Compound & System & Method & Remark & Calculated band gap of the undoped host [eV] \\
\hline
ZnSe (F-43m) with Cu replacing 3.12% of the Zn atoms (6.9×10²⁰ cm⁻³) & periodic charge-neutral doping, pristine r2SCAN lattice constants, SOC not included & DFT (r2SCAN) & not checked against measurements & 1.851 \\